| formula | space group | case | theory | remark | result | observed |
|---|---|---|---|---|---|---|
| ordered In0.25Al0.75P | Cm, no. 8 | - | DFT-PBE | - | mean electronic relative permittivity 8.731; long-wavelength refractive index (mean over directions) 2.955 | - |
| NbSiAs | P4/nmm | (100) surface, 7.0 Å film | DFT-PBE | - | surface energy 1.84 J/m2 | - |
| hexagonal CdS | - | (10-10)-oriented surface, thickness t = 3.6 Å | HSE06@PBE | - | ionization potential 6.36 eV | CdS (P63mc): ionisation energy = 7.21 eV |
| TaMo3Se5S3 | - | sheet | DFT-PBEsol | - | mean distance to the nearest neighbour 2.452 Å; height between the outermost atoms 3.430 Å; lattice constant a 6.528 Å; lattice constant b 6.530 Å; mean distance from Mo to its 6 nearest neighbours 2.478 Å; mean distance from Ta to its 6 nearest neighbours 2.513 Å | - |
| ordered Mg0.25Zn0.75O | Pm, no. 6 | O-site N (site 4 of 4), doped with 25% nitrogen | DFT-PBEsol | doubtful | net spin moment of the cell 0.098 μB; largest spin moment on one atom 0.025 μB | - |
| NiCu2Al | R-3m, no. 166 | - | MACE-MPA-0 (machine-learned potential) | - | shear modulus (Hill average) 58.08 GPa; Young's modulus (Hill average) 151.8 GPa; elastic constant C11 218.5 GPa; elastic constant C12 94.05 GPa; elastic constant C13 79.44 GPa; elastic constant C33 237.4 GPa | - |
| W2MoVS8 | Pmm2 | Fe substituting for W (site 1 of 2), 1 in 4 | PBE+D3(BJ) | - | lattice constant a 3.143 Å; lattice constant b 11.77 Å; lattice constant c 5.451 Å; mean distance from the doped site to its 6 nearest neighbours 2.323 Å; change in volume per atom -1.288 % | - |
| 2H-SiC | P63mc | neutral C vacancy, under -0.75% of biaxial strain in the (0001) plane, 48-atom cell | DFT (r2SCAN) | - | mean outward shift of the defect site's first shell of neighbours -0.035 Å; largest shift of a host atom 0.079 Å | - |